Calculated properties

NaAlSe2 [I-42d] | GW (G0W0@HSE06) | computed band gap: 4.49 eV
BeCd5Te6 [P3m1], -2.4% biaxial strain in the (11-20) plane | PBEsol+D3(BJ) | computed band gap: 0.80 eV
AlLaO₈Ta₂ [I4̄] | mBEEF | computed band gap: 3.44 eV
Ba₃NiO₄ [R3̄c] | HSEsol | computed band gap: 3.36 eV
C₂H₈CdI₂N₄Se₂ [P2₁/c], in the C₂H₈CdI₂N₄S₂ lattice | r2SCAN+D3(BJ) | computed band gap: 3.37 eV
Ti2Se3Te [P-6m2] | hybrid DFT (HSE06) | computed band gap: 0.00 eV
ordered Sc₀.₇₅Al₀.₂₅N [P2/m], ε_biax = +1.5% in the (100) plane | hybrid DFT (HSE06) | computed band gap: 1.25 eV
F₆MnNa₂ [P3̄1m], AFM, alternating (101̄0) planes | DFT-PBEsol | computed band gap: 2.36 eV
CoCu₃Ni₃ [I4mm] | N12 | computed band gap: 0.00 eV
NiAs-type MgTe [P6₃/mmc], uniaxial strain ε = -1% along [112̄0] | hybrid DFT (HSE06) | computed band gap: 1.49 eV [observed: unstrained MgTe (phase not stated): band gap = 3.49 eV]
GeMgP₂ [Fdd2] | r2SCAN0 | computed band gap: 2.92 eV [observed: GeMgP2 (sphalerite, F-43m): band gap = 2.0 eV]
PtS₄Ta [P2/m] | DFT (LDA) | computed band gap: 0.00 eV
PbTe [P6₃/mmc] | HSE12s | computed band gap: 0.37 eV [observed: PbTe (phase not stated): band gap = 0.3 eV (300 K, direct, at L point)]
BaSb2O6 [P-31m] | PBE0@PBE | computed band gap: 5.49 eV
MoNi7 [Fm-3m], -4.5% biaxial strain in the (001) plane | r2SCAN-L | computed band gap: 0.00 eV
S₈Sn₃Ta [P3̄m1], ε_biax = -1.5% in the (0001) plane | rev-vdW-DF2 | computed band gap: 0.00 eV